Calculated properties

Within PBEsol at r2SCAN's lattice, a nitrogen antisite on the boron site in boron nitride (BN) (F4̄3m) (charge state 0, C_3v symmetry) is found to have an interatomic distance d_N–N from the defect N, averaged over 3 adjacent N atoms of 1.434 angstrom.